Crystal  Space group  Case  Method  Ionisation energy [eV]
Sc2PAs  R-3m  (11-20) surface, 3.8 Å film  r2SCAN  4.9
NaCl-type barium polonide  -  (110)-oriented surface, thickness t = 7.5 Å  r2SCAN  3.6